First-principles data

## LiZrPdIn in F-43m
PBEsol+SOC results
conduction-band effective mass: 0.87 mₑ

## monoclinic B5N2P2As in Cm
GFN1-xTB (tight binding) results
conduction-band effective mass: 0.58 mₑ

## trigonal PbSnHfBa3O9 in P3m1
TASK results
conduction-band effective mass: 0.31 mₑ

## PbNb2O6 in C2/m
PBEsol results
conduction-band effective mass: 0.93 mₑ

## Ba3SrBi2O in Immm
LDA results
conduction-band effective mass: 0.14 mₑ

## monoclinic ordered Zn0.25Mg0.75Se0.25Te0.5S0.25 in Pm
r2SCAN+D4 results
conduction-band effective mass: 0.21 mₑ

## monoclinic GaYSi2O7 in C2
LDA results
conduction-band effective mass: 0.48 mₑ

## orthorhombic HfCa2OS3 in Immm
r2SCAN results
conduction-band effective mass: 0.47 mₑ

## trigonal PtSnTiS6 in P3m1
r2SCAN results
conduction-band effective mass: 0.94 mₑ

## InAl3As2Sb2 in R3m
mTASK results
conduction-band effective mass: 0.14 mₑ

## triclinic Hg2Cd2BeTe5 in P1
mBJ results
conduction-band effective mass: 0.12 mₑ

## monoclinic SrGe5Te6 in C2/m
HSE06 results
conduction-band effective mass: 0.13 mₑ

## MgGa2Se4 in I-4
MS1 results
conduction-band effective mass: 0.22 mₑ

## LaHfSbO6 in P312
PBEsol results
conduction-band effective mass: 0.53 mₑ

## orthorhombic CdSrBaSb2 in Cmc21
rev-vdW-DF2 results
conduction-band effective mass: 0.26 mₑ

## rhombohedral TlCaSCl in R3m
r2SCAN+rVV10+SOC results
remark: doubtful
conduction-band effective mass: 1.58 mₑ

## monoclinic Zn6S5Te in Cm
optPBE-vdW results
conduction-band effective mass: 0.15 mₑ

## monoclinic LaRbKAsSe4 in P2/m
r2SCAN results
conduction-band effective mass: 0.28 mₑ

## cubic NbAu3Te4 in P-43m
HLE17 results
conduction-band effective mass: 1.17 mₑ

## monoclinic InNaCs2I4 in P2/m
PBEsol results
conduction-band effective mass: 0.51 mₑ

## NaMgZnBO3Br2 in R3
LDA+U results
conduction-band effective mass: 0.40 mₑ

## monoclinic BaHBr2 in P2/m
r2SCAN+D4 results
remark: doubtful
conduction-band effective mass: 0.55 mₑ

## trigonal SeAs2O6F2 in P-3
rVV10 results
conduction-band effective mass: 0.71 mₑ

## tetragonal Li2SrO2 in I41/amd
r2SCAN results
conduction-band effective mass: 0.46 mₑ

## tetragonal AuCs2Br in P4/mmm
LDA results
conduction-band effective mass: 0.29 mₑ

## orthorhombic AlCd2NO2 in Cmc21
r2SCAN results
conduction-band effective mass: 0.25 mₑ

## tetragonal ZnBeGe2As4 in I-4
HSE06 results
conduction-band effective mass: 0.21 mₑ

## tetragonal TlNa2PSe4 in I-42m
r2SCAN results
conduction-band effective mass: 2.37 mₑ

## trigonal GaSrPO in P3m1
PBEsol+D3 results
conduction-band effective mass: 0.30 mₑ

## monoclinic ordered Mg0.5Hg0.5PbTe2 in Pm
TASK results
conduction-band effective mass: 0.21 mₑ

## tetragonal AgK2SbO4 in I-4
PBEsol+D3 results
conduction-band effective mass: 0.38 mₑ

## rhombohedral Hf2AlNaO6 in R3
PBEsol results
remark: doubtful
conduction-band effective mass: 0.58 mₑ